| crystal | space group | method | remark | result |
|---|---|---|---|---|
| Zr3PdAu5Al3 | Imm2 | DFT-HSE06 | - | near-Fermi-level density of states (DOS, window half-width ≈ 0.4 eV) 0.244 states/eV per atom |
| Ge4Pb3Si | Pmm2 | r²SCAN+rVV10 | - | near-Fermi-level density of states (DOS, window half-width ≈ 0.4 eV) 0.186 states/eV per atom |
| ordered Ba1.5Sr0.5Au2Sn | C2 | DFT (LDA) | - | near-Fermi-level density of states (DOS, window half-width ≈ 0.4 eV) 0.436 states/eV per atom |
| AgAu5Cd2 | I4/mmm | r²SCAN+rVV10 | - | near-Fermi-level density of states (DOS, window half-width ≈ 0.4 eV) 0.278 states/eV per atom |
| Ag2GeTe3 | Cm | r²SCAN+rVV10 | - | near-Fermi-level density of states (DOS, window half-width ≈ 0.4 eV) 0.246 states/eV per atom |
| C3CdLi2Ti6 | Cm | DFT-r2SCAN | doubtful: the cells may be in different spin or electronic states, so their differences needn't come from the stated change | near-Fermi-level density of states (DOS, window half-width ≈ 0.4 eV) 0.555 states/eV per atom |
| AgBr2Cl2Cu | C2 | HSE06+D3(BJ) | not the ground state; doubtful: the cell isn't fully relaxed | near-Fermi-level density of states (DOS, window half-width ≈ 0.4 eV) 0.187 states/eV per atom; spin polarization near EF -29.53 %; maximum local spin moment 0.648 μB; AgBrCl–CuBrCl mixing energy (P2/m endmembers as reference) -15.91 meV atom⁻¹ |
| RhCo2Al3 | P4/mmm | DFT-r2SCAN | - | near-Fermi-level density of states (DOS, window half-width ≈ 0.4 eV) 0.309 states/eV per atom; spin polarization near EF 38.02 %; maximum local spin moment 0.446 μB |
| MgYAu2 | P4/mmm | DFT-PBEsol | - | near-Fermi-level density of states (DOS, window half-width ≈ 0.4 eV) 0.506 states/eV per atom |
| Hf2OZr | Cmmm | DFT (LDA) | - | near-Fermi-level density of states (DOS, window half-width ≈ 0.4 eV) 0.513 states/eV per atom |
| BaPSc | P4/nmm | DFT-PBEsol | - | near-Fermi-level density of states (DOS, window half-width ≈ 0.4 eV) 1.042 states/eV per atom; maximum phonon frequency at Γ (simulation cell) 318.7 cm^-1 |
| WMoPt4 | P4/mmm | DFT (LDA) | - | near-Fermi-level density of states (DOS, window half-width ≈ 0.4 eV) 0.709 states/eV per atom |